Calculated properties

non-crystalline InGaZnO4 formed by cooling at 270 kelvin per picosecond, O atom (bonded to 3 Ga; to 1 In and 3 Ga without the defect; 3.38 Å from the defect) at an O vacancy (charge +2; the missing O was bonded to 1 In and 2 Ga; nearest metals Ga at 2.1 Å, In at 2.2 Å, Ga at 2.4 Å, Zn at 3.0 Å and Ga at 3.0 Å) by HSE06 on r2SCAN geometries (remark: such values missed their lab check; a learned potential made the glass; includes a lasting rearrangement of the glass) → ¹⁷O NMR quadrupolar coupling parameter C_Q 4.33 MHz